First-principles data

Within B2GP-PLYP-D3(BJ)//ωB97X-D3(BJ), gaseous GeF2Br2 (name: dibromodifluorogermane) is found to have a vertical ionization energy of 11.48 eV.